Computed values

* TiN on 1.8 nm HfO2 and 0.4 nm SiO2, oxygen plane with 3 N: drift-diffusion with the PBEsol barrier (HSE06 oxide band edges) V<sub>T</sub> -0.0243 V, channel charge Q<sub>ch</sub>/q 15.5 10¹²/cm²
* TaC electrode on a bilayer dielectric of 2.4-nm-thick HfO<sub>2</sub> and 0.4-nm-thick SiO<sub>2</sub> with 2 carbon and 1 nitrogen atoms in the oxygen plane: r2SCAN V<sub>T</sub> 0.317 V, channel charge Q<sub>ch</sub>/q 6.80 10¹²/cm², effective work function φ<sub>eff</sub> 4.52 eV
* HfN on 2.4 nm HfO2 and 0.5 nm SiO2, oxygen plane with 3 C: PBE V<sub>T</sub> 0.303 V, log10 of the gate leakage J<sub>leak</sub> -5.47 A/cm², effective work function φ<sub>eff</sub> 4.51 eV, ideal work of separation 8.74 J/m²
* WC electrode on a HfO<sub>2</sub>/SiO<sub>2</sub> bilayer (2.8 nm/0.4 nm) with an oxygen plane containing 1 nitrogen and a contact plane containing 2 molybdenum and 2 platinum: drift-diffusion with the PBEsol/HSE06 barrier V<sub>T</sub> 0.780 V, channel charge Q<sub>ch</sub>/q 0.0363 10¹²/cm²
* TiC electrode on a HfO<sub>2</sub>/SiO<sub>2</sub> bilayer (1.2 nm/0.5 nm) with an oxygen plane containing 3 carbon and a contact plane containing 2 hafnium and 2 tantalum: LDA V<sub>T</sub> 0.423 V, channel charge Q<sub>ch</sub>/q 5.64 10¹²/cm², effective work function φ<sub>eff</sub> 4.61 eV, ideal work of separation 9.40 J/m²